| formula | symmetry | case | theory | remark | result |
|---|---|---|---|---|---|
| ReSSe | P3m1 | - | MGGAC | - | density of states N(E) averaged over approximately E_F ± 0.2 eV 0.874 states/eV per atom |
| USSe | Pnma | +1% uniaxial strain along [100] | GGA-PBEsol | - | longest Se–neighbour distance in the first coordination sphere 3.570 Å; ⟨ε_⊥⟩ -0.330 % |
| monoclinic MnMgO2 | P21/m, No. 11 | +0.75% shear strain between [100] and [010] | GGA-PBEsol | - | computed smallest direct gap 1.258 eV |
| tetragonal ordered ZnS0.25Se0.25Te0.5 | I-42m, No. 121 | - | GGA-PBEsol | - | formation energy per atom -0.54 eV/atom |
| monoclinic CrGeF4 | C2/c, No. 15 | - | GGA-PBEsol | not the ground state | mean distance between the chromium site and the 6 closest atoms 2.115 Å |
| monoclinic SiAsS3 | C2/m, No. 12 | - | r2SCAN+rVV10 | - | effective mass of electrons 0.70 mₑ |
| Fe7Ni | Cmmm | +3.6% biaxial strain in the (001) plane, other dimensions held | GGA-PBEsol | - | magnetization M 2.12 μB/atom |
| Cs2PdH6 | Fm-3m | on the lattice of Rb2PdH6 | WC | - | incompressibility 24 GPa |
| triclinic C3S8 | P-1, No. 2 | at 1.5 GPa | HISS | - | computed band gap 2.35 eV |
| trigonal ordered ScSb0.5As0.25P0.25 | P-3m1, No. 164 | - | GGA-PBEsol | - | incompressibility 84 GPa |
| hexagonal Ni3Ti3Si2Ge | P-6, No. 174 | on the lattice of Ti3Pd3Si2Ge | rSCAN | - | density of states N(E) averaged over approximately E_F ± 0.2 eV 0.655 states/eV per atom |
| rhombohedral ordered Mg0.2Hg0.8Se0.4Te0.6 | R3m, No. 160 | - | PBEsol+D3 | doubtful: it includes the strain energy of another functional's geometry | formation energy per atom -0.22 eV/atom |
| rhombohedral SnMo3Nb3Ge | R3, No. 146 | - | WC | - | computed band gap 0.00 eV |
| TaWCo9Cu | R3m | - | EAM (force field) | without LO-TO splitting | top zone-centre optical mode 298 cm-1 |
| monoclinic C6H8N8O8 | C2/m, No. 12 | at 4.5 GPa | HSE06+D3 | - | computed band gap 1.48 eV |
| monoclinic Si2H2Cl4 | P21/c, No. 14 | - | r2SCAN+rVV10 | doubtful | effective mass of electrons 1.83 mₑ |